Crystal & Case & Theory & Remark & Result \\
\hline
a-HfO2 slab with 6.7 surface OH per nm² & reaction SiMe3(NEt2) → SiMe3* + NEt2* (with one of the surface's OH pulled off it and onto the Si, so that the unit has no bond to the surface; SiMe3(NEt2) = (diethylamino)trimethylsilane), cell footprint 1.19 nm² & rev-vdW-DF2//r2SCAN+rVV10 & not checked against measurements; a product has no bond to the surface, and might desorb; one patch of a glass that a learned potential made & ΔEr for forming the adsorbed products from the non-interacting reactants -0.39 eV \\
TiN(111), with a full layer of O in the places of the next N, and H on one O in three, carrying the product of O-H* + Mo(MeCp)(CO)2(NO) → O-Mo(CO)2(NO)* + MeCpH & reaction Mo(CO)2(NO)* + H2 → Mo(CO)(NO)(H2)* + CO, cell footprint 0.93 nm² & r2SCAN+rVV10 & not checked against measurements & ΔEr for forming the adsorbed products from the non-interacting reactants 0.95 eV; reaction energy from the separated reactants to the separated products 1.18 eV; product desorption energy 0.23 eV \\
methylated amorphous SiO2 (a model of SiOCH), with 2.8 Si-CH3 and 1.4 OH per nm², carrying the product of O-H* + Ru(dmpd)2 → O-Ru(dmpd)* + Hdmpd & reaction Ru(dmpd)* + H2 → RuH* + Hdmpd, 1.45 nm² cell & optB88-vdW//r2SCAN+rVV10 & not checked against measurements; one patch of a glass that a learned potential made; the precursor's own reaction is doubtful; the slab may have a lower form & ΔEr for forming the adsorbed products from the non-interacting reactants -0.34 eV; reaction energy from the separated reactants to the separated products 3.27 eV; ΔE, separated reactants → separated products, annealed surface 2.89 eV; product desorption energy 3.61 eV \\
clean (111) surface of copper & reaction Mo(PhEt)2 → Mo(PhEt)* + PhEt* (Mo(PhEt)2 = bis(ethylbenzene)molybdenum), cell footprint 1.48 nm² & RPBE//r2SCAN+rVV10 & not checked against measurements; a structure isn't fully relaxed & ΔEr for forming the adsorbed products from the non-interacting reactants 1.03 eV \\
clean (110) surface of tungsten & reaction [C4H9S]* + MoO2Br2 → Br* + [C4H9S]MoO2Br* at a full inhibitor layer of butanethiol (bound by BuSH → C4H9S* + ½ H2; 6.1 per nm²), less one molecule per cell,, cell footprint 1.48 nm² & r2SCAN+rVV10 & not checked against measurements; the reference layer relaxed to a lower form & ΔEr for forming the adsorbed products from the non-interacting reactants -3.88 eV; reaction energy from the separated reactants to the separated products 0.67 eV \\
amorphous Si3N4 with 4.3 NH2 and 4.3 NH per nm², carrying the product of RuCpEt(CO)2 → RuC9H10O2* (with new covalent bonds) & reaction Ru(C5H5)Et(CO)2* + H2 → RuH(C5H5)(CO)2* + C2H6, cell footprint 1.16 nm² & optB88-vdW//r2SCAN+rVV10 & not checked against measurements; its edge-sharing tetrahedra may be unusually reactive; one patch of a glass that a learned potential made; the reference surface relaxed to a lower form; the slab has a lower form & ΔEr for forming the adsorbed products from the non-interacting reactants 1.25 eV; reaction energy from the separated reactants to the separated products 1.80 eV; ΔE, separated reactants → separated products, annealed surface -0.65 eV; product desorption energy 0.55 eV \\